{"compound": "trigonal PdScP", "space_group": "P31m", "method": "HSE06 hybrid DFT", "remark": "doubtful: the average over energy may be far from the value at the Fermi level itself, and can even change the other way", "D(E) averaged from about 0.4 eV below to about 0.4 eV above E_F [states/eV per atom]": 0.117}
{"compound": "Ge6SiC", "space_group": "Cm", "system": "(010) surface, 5.6 Å film", "method": "HSE06 hybrid DFT", "remark": "doubtful: it includes the strain energy of another functional's geometry", "surface energy γ [J m-2]": 0.92}
{"compound": "hexagonal Al3PdCa3Ge2", "space_group": "P-62m", "system": "(10-10) slab, film thickness 6.0 Å", "method": "WC", "computed electronic band gap [eV]": 0.00}
{"compound": "tetragonal SnMnAg2S4", "space_group": "I-4", "system": "antimony replacing tin (SbSn), 1 in every 4 substituted", "method": "r2SCAN meta-GGA", "lattice parameter a [Å]": 5.825, "lattice parameter c [Å]": 11.19, "doped-site bond distance d_avg, averaged over the 4 nearest neighbours [Å]": 2.518, "relative change in mean atomic volume [%]": 0.570}
{"compound": "orthorhombic Nb2CN", "space_group": "Cmc21", "system": "neutral niobium-site vacancy (VNb), 32-atom host supercell", "method": "r2SCAN+SOC", "D(E) averaged from about 0.4 eV below to about 0.4 eV above E_F [states/eV per atom]": 0.443}
{"compound": "NaLa2IrO6", "space_group": "P21/c", "system": "neutral Li interstitial, 40-atom cell", "method": "r2SCAN meta-GGA", "max. displacement of host atoms [Å]": 0.392}
{"compound": "monoclinic In2Zn5Te6Se2", "space_group": "Cm", "method": "r2SCAN meta-GGA", "directional harmonic mean hole mass ⟨1/m_h*⟩⁻¹ [m_e]": 0.313, "enthalpy of mixing ΔH_mix from the I-4m2 end members Zn5In2Se8 and Zn5In2Te8 [meV atom⁻¹]": 14.41}
{"compound": "TaRhCuGa", "space_group": "F-43m", "system": "(110) surface, 8.6 Å film", "method": "DFT (PBEsol)", "workfunction [eV]": 4.75}
{"compound": "monoclinic Zn5Cu4Ba2", "space_group": "C2/m", "system": "(100) slab, film thickness 10.2 Å", "method": "r2SCAN meta-GGA", "D(E) averaged from about 0.2 eV below to about 0.2 eV above E_F [states/eV per atom]": 0.428}
{"compound": "trigonal AlCo2Si2", "space_group": "P-3m1", "system": "lithium replacing aluminum (LiAl), 1 in every 6 substituted", "method": "HSE06 hybrid DFT", "remark": "doubtful: it includes the strain energy of another functional's geometry", "ΔE_sub [eV]": 1.41}
{"compound": "MgPd2Ga", "space_group": "P4/mmm", "system": "neutral H interstitial, 32-atom cell, from the pure elements", "method": "PET-OMat-S (machine-learned potential)", "remark": "doubtful: it relaxed to a cell whose proportions differ from the given one's by over 8%", "formation enthalpy [eV]": 0.65}
{"compound": "trigonal PdBaSbO6", "space_group": "P312", "system": "(11-20) slab, film thickness 7.9 Å", "method": "mBEEF", "D(E) averaged from about 0.2 eV below to about 0.2 eV above E_F [states/eV per atom]": 0.834}
{"compound": "trigonal VCl3", "space_group": "P-31m", "method": "B3LYP", "computed HOMO-LUMO gap [eV]": 2.714, "maximum local spin moment [μ_B]": 1.815}
{"compound": "hexagonal Sc2SbTe", "space_group": "P63/mmc", "system": "(11-20) slab, film thickness 10.2 Å", "method": "r2SCAN meta-GGA", "workfunction [eV]": 3.81}
{"compound": "rhombohedral Ga5N2P2Sb", "space_group": "R3m", "system": "(11-20) slab, film thickness 5.5 Å", "method": "BEEF-vdW", "remark": "doubtful: it includes the strain energy of another functional's geometry", "surface energy γ [J m-2]": 0.41}
{"compound": "IrBiSe", "space_group": "P213", "method": "HSE06 hybrid DFT", "atomic volume [Å3/atom]": 20.9}